HSEsol predicts that the (010) surface plane of CrLaS3 in Pnma, no. 62 (5.7 Å film) has a calculated band gap of 1.26 eV.

HSE predicts that Ag7Cu in Cmmm, no. 65 has a calculated band gap of 0.00 eV.